{"compound": "V2CrCo3Ga2", "space_group": "Pn-3m", "method": "r2SCAN", "optical dielectric constant (real part, 633 nm)": 31, "Im(ε) at 633 nm": 28}
{"compound": "SrHf7O15", "space_group": "P-1", "method": "r²SCAN shifted to the HSE06 gap", "direct optical absorption onset E_onset at 1 μm⁻¹ [eV]": 6.11, "theoretical offset of the absorption onset above the band gap [eV]": 0.23, "direct optical absorption onset E_onset at 10 μm⁻¹ [eV]": 6.48, "direct optical absorption coefficient α at λ = 589 nm [per μm]": 0.00, "maximum theoretical PV efficiency for a 0.5-micrometer-thick absorber (direct absorption only) [%]": 0.0}
{"compound": "orthorhombic Cu₃ZnGa", "space_group": "Cmcm, #63", "method": "r2SCAN", "unscreened Drude plasma frequency ħω_p [eV]": 8.20, "lowest unscreened intraband plasma energy over electric-field directions [eV]": 7.48, "energy of the lowest plasmon mode [eV]": 13.97, "localised surface plasmon Q factor (−ε1/ε2) for 633 nm light": 2.1, "solar absorptivity of the opaque material [%]": 22, "light transmittance τv of a 10 nm layer [%]": 43}
{"compound": "tetragonal Ba₃SnO₅", "space_group": "I4/mcm, #140", "method": "r2SCAN", "slope of Eg versus pressure [meV/GPa]": 16.4, "theoretical slope of Eg versus the natural logarithm of volume [eV]": -1.11, "theoretical aV (lowest direct gap) [eV]": -1.11, "K [GPa]": 67.3}
{"compound": "La4GaSbN", "space_group": "Cmcm", "method": "r²SCAN+rVV10", "PDOS(EF) of lanthanum 5d orbitals per eV per atom of La": 0.86, "PDOS(EF) of lanthanum 4f orbitals per eV per atom of La": 0.12, "PDOS(EF) of gallium 4s orbitals per eV per atom of Ga": 0.022, "PDOS(EF) of gallium 4p orbitals per eV per atom of Ga": 0.63, "PDOS(EF) of antimony 5s orbitals per eV per atom of Sb": 0.008, "PDOS(EF) of antimony 5p orbitals per eV per atom of Sb": 0.10}
{"compound": "La3PdPt3", "space_group": "Imm2", "method": "r2SCAN", "DOS at the Fermi level (SOC included) [per eV per atom]": 0.64}
{"compound": "Li8PtO6", "space_group": "R-3", "method": "r2SCAN", "elastic modulus c15 [GPa]": -13.1}
{"compound": "C14H9BrN2O2", "space_group": "P21", "method": "r2SCAN", "r2SCAN Eg w/o SOC [eV]": 3.09}
{"compound": "Tl4Ta2S11", "space_group": "P-1", "method": "r²SCAN+rVV10", "occupation n_6s per Tl atom": 1.9, "occupied Tl 6s band center relative to the valence band maximum [eV]": -4.17, "occupation n_6p per Tl atom": 0.9, "occupation n_5d per Ta atom": 3.7, "occupation n_3p per S atom": 4.4, "occupied S 3p band center relative to the valence band maximum [eV]": -3.04}
{"compound": "tetragonal NbV₄Ru₅", "space_group": "P4/mmm, #123", "method": "r2SCAN", "D(EF) [per eV per atom]": 0.85}
{"compound": "tetragonal Ca₂MgBiN", "space_group": "P4/mmm, #123", "method": "r2SCAN", "imaginary dielectric function ε2 (interband only) at 0.5 eV": 4.4, "imaginary dielectric function ε2 (interband only) at 0.75 eV": 4.2, "imaginary dielectric function ε2 (interband only) at 1 eV": 3.8, "imaginary dielectric function ε2 (interband only) at 1.25 eV": 3.5, "imaginary dielectric function ε2 (interband only) at 1.5 eV": 3.6, "imaginary dielectric function ε2 (interband only) at 2 eV": 3.9}
{"compound": "monoclinic Ag(C₆H₄N₂)₂(NO₃)", "space_group": "C2, #5", "method": "r²SCAN+rVV10", "VB1–VB2 splitting [eV]": 0.80}
{"compound": "orthorhombic K₂CuVSe₄", "space_group": "Fddd, #70", "method": "HSE06", "theoretical min. direct gap [eV]": 2.09, "theoretical band gap with SOC [eV]": 1.91}
{"compound": "cubic Fr₂NaAcI₆", "space_group": "Fm3̄m, #225", "method": "r²SCAN+rVV10", "atomic volume [A^3/atom]": 49}
{"compound": "Zr4BiSbP2", "space_group": "P-6m2", "method": "r2SCAN", "D(EF) [per eV per atom]": 0.25}
{"compound": "PuPd2Au4", "space_group": "I4/mmm", "method": "r2SCAN", "occupation n_5d per Au atom": 9.7, "occupied Au 5d band center relative to the Fermi level [eV]": -4.70}
{"compound": "tetragonal K₂AlF₅", "space_group": "P4/mmm, #123", "method": "r2SCAN", "me* in the ab plane [m_0]": 0.64, "effective mass of electrons along the crystallographic c axis [m_0]": 0.69}
{"compound": "orthorhombic Ti₅Ta₂Rh", "space_group": "Fmm2, #42", "method": "r2SCAN", "D(EF) [per eV per atom]": 1.28}
{"compound": "HfZr2In3", "space_group": "Cmmm", "method": "r2SCAN", "formation energy per atom [eV per atom]": -0.4}
{"compound": "rhombohedral BaNi₂Cu", "space_group": "R3m, #160", "method": "r2SCAN", "mean Bader charge on barium atoms [e]": 1.17, "mean Bader charge on nickel atoms [e]": -0.41, "mean Bader charge on copper atoms [e]": -0.35}
{"compound": "monoclinic Li₄ZnSe₃", "space_group": "Cc, #9", "method": "r2SCAN", "hull distance [meV atom⁻¹]": 56, "cohesive energy [eV per atom]": 3.15, "mass density [g cm⁻³]": 3.45}
{"compound": "rhombohedral Ba₇Ti₂Ta₄O₂₁", "space_group": "R3̄m, #166", "method": "r2SCAN", "mean Bader charge on barium atoms [e]": 1.60, "mean Bader charge on titanium atoms [e]": 2.30, "mean Bader charge on tantalum atoms [e]": 2.91, "mean Bader charge on oxygen atoms [e]": -1.31}
{"compound": "tetragonal Ba₂Zr₆PCl₁₇", "space_group": "I4/m, #87", "method": "HSE06", "theoretical energy gap [eV]": 0.8}
{"compound": "triclinic C₂₀H₂₆N₄O₆", "space_group": "P1̄, #2", "method": "r²SCAN+rVV10", "mean Bader charge on carbon atoms [e]": 0.37, "mean Bader charge on hydrogen atoms [e]": 0.20, "mean Bader charge on oxygen atoms [e]": -1.27, "mean Bader charge on nitrogen atoms [e]": -1.27}